Calculated properties

Ag3Sn (Imm2) by PBEsol+SOC -> plasma energy 7.2 eV, root mean square Fermi speed 1.15 ×10⁶ m/s, coupling weighted logarithmic mean phonon energy 9.0 meV, coupling weighted root mean square phonon energy 11 meV, lambda times mean square phonon energy 40 meV², phonon energy below which half of lambda lies 9.0 meV
Ba2CrS3 (Pnma), T = 300 K by r²SCAN+rVV10 -> cubic forces at classical thermal displacements percent of harmonic 23, four phonon percent of heat carrying phonons scattering 7, tunnelling percent of conductivity 8
BaSiTe3 (P-1), electrons as charge carriers by HSE06+SOC -> Seebeck coefficient at 900 K (doping 1e+18 per cm³) -708 μV/K, Seebeck coefficient at 900 K (doping 1e+19 per cm³) -511 μV/K, Seebeck coefficient at 900 K (doping 1e+20 per cm³) -313 μV/K, Seebeck coefficient at 900 K (doping 1e+21 per cm³) -118 μV/K
thallium tetrafluoroaluminate (C2/c) by r2SCAN -> rms displacement at 298 K (Tl, a) 0.177 Å, rms displacement at 298 K (Tl, b) 0.148 Å, rms displacement at 298 K (Tl, c) 0.178 Å, rms displacement at 298 K (Al, a) 0.087 Å, rms displacement at 298 K (Al, b) 0.072 Å, rms displacement at 298 K (Al, c) 0.074 Å
NaCr3O8 (C2/m) by r²SCAN+U -> rms displacement along one axis at 0 K (Na) 0.072 Å, rms displacement along one axis at 0 K (Cr) 0.040 Å, rms displacement along one axis at 0 K (O) 0.063 Å
Sr2MgBiP (Cmc2_1) by r²SCAN+rVV10 and r²SCAN -> largest longitudinal e 0.56 C/m², largest longitudinal d 12.6 pC/N, largest shear d 19.8 pC/N, size of hydrostatic d 3.6 pC/N, largest longitudinal g 82.3 mV m/N, largest thickness coupling k2 3.6 %
GaAlS3 (Cmc21) by r²SCAN+rVV10 and r²SCAN -> elastic constant (C11) 145 GPa, elastic constant (C12) 19.3 GPa, elastic constant (C13) 37.9 GPa, elastic constant (C22) 44.0 GPa, elastic constant (C23) 8.2 GPa, elastic constant (C33) 184 GPa
BaCa2F6 (C2/m) by r2SCAN -> mean on site force constant (Ba) 105 N/m, mean on site force constant (Ca) 169 N/m, mean on site force constant (F) 76 N/m
Zn2SeS (P3m1), holes by r²SCAN+SOC -> highest power factor over relaxation time (300 K) 6.0 ×10¹⁰ W/(m K² s), highest power factor over relaxation time (600 K) 19 ×10¹⁰ W/(m K² s), highest power factor over relaxation time (900 K) 37 ×10¹⁰ W/(m K² s)
AgIn3Se5 (P1) by HSE06 -> electronic permittivity 6.94, refractive index 2.63, birefringence 0.047, reflectance below the gap 0.202, electronic polarisability 39.9 Å³ per formula unit
lanthanum indate (P6_3cm) by r2SCAN -> isochoric specific heat at 298 K 0.344 J/(g K)
Cu2CdSnTe3S (Cm) by r²SCAN+rVV10 -> mean phonon frequency 132 cm-1, Debye temperature of the mean phonon frequency 252 K, widest phonon gap 72 cm-1, zero point energy 24.5 meV/atom, isochoric specific heat at 298 K 0.247 J/(g K)
BaSrMnS3 (Pnma), T = 600 K by r²SCAN+rVV10 -> frequency below which heat is carried in 100 nm grains (50%) 50 cm-1, frequency below which heat is carried in 100 nm grains (90%) 124 cm-1
YPdTeO6 (P-31c) by r2SCAN (remark: has imaginary modes) -> most imaginary phonon frequency -212 cm-1, highest phonon frequency 729 cm-1, highest longitudinal phonon frequency at gamma 716 cm-1
tungsten sulfoselenide (P-6m2), electrons as charge carriers by r²SCAN+SOC (remark: The undoped crystal's own electrons and holes change the coefficient by 10 μV/K or more up to 10¹⁹ per cm³ at 900 K, and the second set's often at heavier doping and lower temperature too. Those values hang on the gap, and on giving electrons and holes the same relaxation time. r2SCAN usually makes a gap too narrow. HSE06 gives these bands a gap of 0.98 eV) -> Seebeck coefficient at 300 K (doping 1e+18 per cm³) -503 μV/K, Seebeck coefficient at 300 K (doping 1e+19 per cm³) -305 μV/K, Seebeck coefficient at 300 K (doping 1e+20 per cm³) -115 μV/K, Seebeck coefficient at 300 K (doping 1e+21 per cm³) -40 μV/K
catamarcaite Cu6GeWS8 by r2SCAN (remark: signs depend on the cell's orientation) -> piezoelectric stress coefficient (e15) 0.00 C/m², piezoelectric stress coefficient (e31) -0.02 C/m², piezoelectric stress coefficient (e33) 0.00 C/m²